DFT results

Formula	Case	Functional	Remark	Harm. freq. [cm-1]
amorphous SiO2 with 4.1 OH per nm²	band of the Si-O stretch of O bonded to Hf and Si (mixed with the symmetric Hf-O stretch of O bonded to Hf and Si; motion of the slab's own bonds; the higher in wavenumber of 2 such; one mode per cell) at the reacting site after the step (O)2HfCl2* + H2O → (O)2HfCl(OH)* + HCl (earlier: HfCl4 binds at O-H and loses Cl as HCl, then the grafted group loses Cl as HCl to another O-H), 1.5 nm² cell	HSE06-D3(BJ)	such values missed their lab check in r2SCAN+rVV10; one small patch, and a learned potential made the glass; the product may have lower forms	1135